According to r²SCAN on HSE06 geometries, Sc on Si's site next to a vacancy of C in 4H-SiC (P63mc) (4H polytype, charge -2, spin 1/2, on the hexagonal site of C and the quasi-cubic site of Si, about Cs symmetry, nucleus: C with 4 Si at 1.85 to 1.90 Å, 3.58 Å from the atom with the most spin, mean of 2 alike) (remark: in a test radical the isotropic part was over 25% off the all-electron value) has an isotropic ¹³C hyperfine coupling a of 10.2 MHz and an axial ¹³C hyperfine coupling b (A∥ = a + 2b) of 1.94 MHz. At the DFT-HSE06 level, a substitutional O impurity adjacent to a substitutional Mg impurity in diamond (carbon) (charge +1, spin 3/2, about Cs symmetry, nucleus: C with 4 C at 1.53 to 1.55 Å, 2.33 Å from the atom with the most spin, mean of 2 alike) (remark: the ground state is unsure) shows an isotropic ¹³C hyperfine coupling a of 13.8 MHz, an axial ¹³C hyperfine coupling b (A∥ = a + 2b) of 1.85 MHz, a net spin on the atom (in its Voronoi cell) of 0.043 electrons, a net s spin on the atom (in its PAW sphere) of 0.006 electrons and a net p spin on the atom (in its PAW sphere) of 0.025 electrons.